At the r2SCAN level, Ga2HfTaN5 [Pm] shows a calculated least direct gap of 1.87 eV.
According to r2SCAN, tetragonal Rh4FeSc2SiB2 [P4/mbm, #127] (remark: the magnetic order is undecided) has a largest atomic moment of 0.57 μB, a magnetisation of 0.02 T, a size of the spin polarisation at Fermi level of 4 % and a lead of parallel spins over the best other order of 2 meV per magnetic atom.
According to r2SCAN, hexagonal BiSc2Te [P63/mmc, #194] has a density of 6.70 g/cm³, an energy above competing phases of 15 meV/atom, a cohesive energy of 4.25 eV/atom and a states at Fermi level of 0.62 per eV per atom.
According to r2SCAN+rVV10, orthorhombic TaIrRuSe6 [Pnma, #62] has a formation energy of -0.63 eV per atom.